Computed values

Calculations on a free-standing (001) film of 6 cation layers cut from antipolar orthorhombic (Pbca) ZrO2 (indexed on a 10.1 × 5.3 × 5.1 Å cell, bare, doped with 2 La for Zr and 1 O vacancy per 53 Å² cell, dopants in the outermost cation layer) with LDA on r²SCAN+rVV10 geometries (remark: not checked against measurements) yield an E_sol (from h-La2O3, releasing m-ZrO2) of -0.807 eV per La and a doping-induced shift of the dopant-side vacuum level relative to the far-side vacuum level of -1.18 eV.